Simulation summary

compound; space group; functional; remark; enthalpy of formation [eV atom⁻¹]
MgFeRhPt; F-43m; hybrid DFT (HSE06); doubtful: it includes the strain energy of another functional's geometry; -0.69
InAg2CuP2O8; C2/m, No. 12; MACE-MPA-0 (machine-learned potential); -; -1.64
Al3GaSb2As2; Cmm2; PET-MAD-S 1.6 (machine-learned potential); -; -0.38
Al4Ni; I4/mmm, No. 139; DFT (PBEsol); -; -0.27
SnTa2Te6; C2/m, No. 12; BEEF-vdW; -; -0.24
In3Rh2ScHf2; Ama2, No. 40; DFT (PBEsol); -; -0.63
ordered Rh3Mg2In0.5Ga0.5; I4/mmm, No. 139; PET-MAD-S 1.6 (machine-learned potential); -; -0.56
V4TiTa3Si4; I4mm, No. 107; PET-MAD-S 1.6 (machine-learned potential); -; -0.67
ZnNaCsS2; C2/c, No. 15; DFT (r2SCAN); -; -1.24
Ir6Nb7; R-3m, No. 166; DFT (PBEsol); -; -0.48
Ni6ZrSi4; P-6m2, No. 187; hybrid DFT (HSE06); -; -0.71
Sc4As3Se; Pm-3m, No. 221; MS2; -; -1.57
TaW3Co6; P1; DFT (r2SCAN); -; 0.16
ordered Sc0.25In0.25Ga0.25Al0.25N; Pm, No. 6; rSCAN; -; -1.01
ordered Ba0.5Sr1.5Sb2O7; Amm2, No. 38; AM05; doubtful: it includes the strain energy of another functional's geometry; -1.90
ordered BaS0.25Se0.75; Pmmm, No. 47; PET-MAD-S 1.6 (machine-learned potential); -; -2.43
Ni3SrGe2; P63/mmc, No. 194; DFT (PBEsol); -; -0.49
Ga2TiZr2; P4/mbm, No. 127; r2SCAN+D3(BJ)-ATM; -; -0.63
MoMn2Ga; Fm-3m; MACE-MPA-0 (machine-learned potential); -; -0.15
RuNi2Cu2Al5; P4/mmm; hybrid DFT (HSE06); doubtful: it includes the strain energy of another functional's geometry; -0.59
AlCoLa; C2/m, No. 12; DFT (r2SCAN); -; -0.35
ordered Cs0.5Rb0.5TcF6; R-3m, No. 166; DFT (PBEsol); -; -2.33
Sn4GeC3; P-43m; AM05; doubtful: it includes the strain energy of another functional's geometry; 0.84
ScCo6Ge4Si2; P6/mmm; DFT (PBEsol); -; -0.53